Simulation summary

| crystal | symmetry | method | remark | compression modulus [GPa] |
|---|---|---|---|---|
| FePb2 | Fmmm | DFT (PBEsol) | - | 68 |
| ZrWS4 | P-6m2 | GFN1-xTB (tight binding) | doubtful: it relaxed to a cell whose proportions differ from the given one's by over 8% | 57 |